Computed values

When Al on Si's site next to O on C's site in 4H-SiC in P63mc (4H polytype, charge -1, C1 symmetry) is calculated with PBEsol at r2SCAN's lattice (remark: the structure may be metastable in r2SCAN), the mean separation of the defect's oxygen atom from 2 neighbouring silicon atoms is 1.755 angstrom.
When interstitial Li next to interstitial O in diamond cubic Si in Fd-3m (charge +1, Cs symmetry) is calculated with RPBE at r2SCAN's lattice, the ⟨d(O–Si)⟩ (defect O, 2 neighbors, 64-site cell, 1 k-point) is 1.660 angstrom and the Li–O bond length at the defect (64-site supercell, single k-point) is 1.870 angstrom.
We ran HSE06 at r2SCAN's lattice on the vacancy–O complex (V(Si)–O(N)) in β-trisilicon tetranitride (defect charge -3, Cs point symmetry) (remark: further local modes may be missing) and found that its mean separation of the defect's oxygen atom from 2 neighbouring silicon atoms is 1.623 angstrom.